First-principles data

Task: estimate the r2SCAN meta-GGA result for Zr2Se (space group P6_3/mmc) (+1.5% (11-20) biaxial strain) (remark: without LO-TO splitting).
Answer: highest phonon wavenumber at q = 0 (without LO–TO splitting) 229 cm-1

Q: What does MACE-MPA-0 (machine-learned potential) give for HfNi6Ge (space group P-6m2) (remark: without LO-TO splitting)?
A: The highest phonon wavenumber at q = 0 (without LO–TO splitting) is 240 cm-1.

Task: estimate the HSE06 hybrid DFT result for L10 NiFe (space group P4/mmm) (+1.5% biaxial strain in the (110) plane, other dimensions held) (remark: doubtful: it relaxed to a cell whose proportions differ from the given one's by over 8%; without LO-TO splitting).
Answer: highest phonon wavenumber at q = 0 (without LO–TO splitting) 241 cm-1

Task: estimate the PET-OMAD-S (machine-learned potential) result for Sr4GeSe5 (space group I4) (remark: without LO-TO splitting).
Answer: highest phonon wavenumber at q = 0 (without LO–TO splitting) 172 cm-1